* uncovered (0001) face of ruthenium, Si atom (bonded to C and 3 Cl) of intact adsorbed SiMeCl3, adsorbed at an areal density of 0.99/nm²: RPBE ΔSCF on r2SCAN+rVV10 geometries (remark: its lab check passed, but had no case like this; at best metastable, as a reacted form is lower) Si 2p3/2 core-level binding energy (CLBE, Fermi-level reference, aligned to one measured peak) 102.65 eV